First-principles data

[r²SCAN+rVV10] GaCl2F [P-1]: theoretical smallest valence-to-conduction band separation at the same k-point = 3.43 eV
[r²SCAN+rVV10] hafnium nickel arsenide HfNi4As4 [C2/m, No. 12]: mass density = 8.09 g/cc, energy relative to competing phases = 181 meV per atom, cohesive energy = 4.63 eV per atom, electronic density of states at the Fermi level N(E_F) = 0.56 per eV per atom
[DFT (r2SCAN)] Ge2WSe7 [Pc]: formation energy per atom = -0.34 eV per atom
[DFT (r2SCAN)] iron nickel aluminum silicide Fe3Ni24AlSi4 [Pm-3m, No. 221], (110) face: γ_surf = 2.50 J m⁻²